{"formula": "amorphous In-Ga-Zn-O (In:Ga:Zn = 2:1:1)", "case": "In atom (with a share of the trapped electrons; neighbours O at 2.20, 2.20, 2.25, 2.29 and 2.37 Å; nearest metal In at 2.78 Å; 3.38 Å from the defect) at interstitial H (charge -1; as a hydroxyl; nearest metals In at 2.4 Å, Ga at 2.5 Å, In at 2.8 Å, In at 2.8 Å and In at 3.2 Å)", "xc": "HSE06 ΔSCF on r²SCAN geometries", "remark": "not checked against measurements; a learned potential made the glass; it may ionize in a larger cell; metals trap two of the electrons, and in HSE06 such forms are almost never as stable as charge +1; includes a lasting rearrangement of the glass; without the cell's charged background, about 0.2 eV higher per unit of positive charge", "In 3d core-level binding energy shift relative to the In average in the defect-free film [eV]": -0.81}